Simulation summary

## PdZr₃Hf₃Sb₂ (space group P6̄2m)
PET-OMat-S (machine-learned potential) results
formation enthalpy: -0.6 eV/atom

## C₆H₆I₂N₂O (space group P1̄)
r2SCAN+D3(BJ)-ATM results
formation enthalpy: -0.3 eV/atom

## AgSc2CSn (space group P4/mmm)
MACE-MPA-0 (machine-learned potential) results
formation enthalpy: -0.4 eV/atom

## Mo₂As₂P (space group Cm)
DFT-HSE06 results
remark: doubtful: it includes the strain energy of another functional's geometry
formation enthalpy: -0.4 eV/atom

## ScSH (space group P6̄m2)
WC results
formation enthalpy: -1.5 eV/atom

## In₃Ag₄Sb (space group Cmmm)
DFT-HSE06 results
remark: doubtful: it includes the strain energy of another functional's geometry
formation enthalpy: 0.1 eV/atom

## ULiO₃ (space group R3̄c)
SevenNet-l3i5 (machine-learned potential) results
formation enthalpy: -2.9 eV/atom
experiment: ULiO3 (R3c): formation enthalpy -1522.3 kJ/mol (298.15 K)

## Nb₅TaP₆ (space group Amm2)
PET-OMat-S (machine-learned potential) results
formation enthalpy: -1.0 eV/atom